single adsorbed Cu atom on Cu(111) surface-alloyed with Ta to 25% of the top layer / GGA-PBEsol (remark: the same calculation in r2SCAN+rVV10 missed its lab check on metal adatoms; the added element's arrangement is assumed) / E_b of the adatom relative to the free atom (negative = bound): -3.275 eV